According to r2SCAN+rVV10, SnS-structured monolayer SnTe (at +4% biaxial strain, uniform polarization reversal at fixed lattice, at the transition state) (remark: not checked against measurements) has a shortest Sn–Te interatomic distance for Sn with 5 neighbours of 2.88 Å and a largest Sn-Te separation within the 5-atom coordination shell of Sn of 3.68 Å.